DFT results

Compound  Space group  System  Theory  Longitudinal modulus M passed to AMSET [GPa]
Ag2HgSiTe4  I-4  temperature: 600, bands: hse06, carriers: holes, doping: 19  strained cells' stresses (r2SCAN+rVV10)  66
InSbS3  P2_1/m  -  strained cells' stresses (r2SCAN+rVV10)  68
half-Heusler NbCoSn  -  -  strained cells' stresses (r2SCAN)  283
ZrSnO3  R-3  -  strained cells' stresses (r2SCAN+rVV10)  72
Cd2SiS4  I-4  temperature: 600, bands: hse06, carriers: electrons, doping: 19  strained cells' stresses (r2SCAN)  64
ScRhTe  F-43m  temperature: 600, bands: hse06, carriers: holes, doping: 19  strained cells' stresses (r2SCAN)  190
Ag2CdGeS4  Pna2_1  -  strained cells' stresses (r2SCAN)  79
chalcopyrite MgSiAs2  -  -  strained cells' stresses (r2SCAN+rVV10)  109
MgTeO4  P2/c  -  strained cells' stresses (r2SCAN+rVV10)  263
stannite CuZn2InSe4  -  -  strained cells' stresses (r2SCAN)  99
K2AgSb  Cmcm  -  strained cells' stresses (r2SCAN)  33
Ag2MgSiTe4  I-4  temperature: 600, bands: hse06, carriers: electrons, doping: 19  strained cells' stresses (r2SCAN)  62